crystal, system, method, remark, "formation energy (against Ru(s), CH4(g) and H2(g)) [eV]"
Ru(PhEt) adsorbed on Ru(0001), PhEt: ethylbenzene, r2SCAN+rVV10//rev-vdW-DF2, the same calculation in rev-vdW-DF2 missed its lab check, 7.36